Au2MnGeS4 in I-4
functional: PBEsol+SOC
largest local magnetic moment (spin contribution): 4.104 Bohr magnetons
highest atom-resolved orbital moment mL in absolute value: 0.005 Bohr magnetons

GdGaO3 (gadolinium orthogallate) in R3c
functional: r2SCANh
largest local magnetic moment (spin contribution): 6.942 Bohr magnetons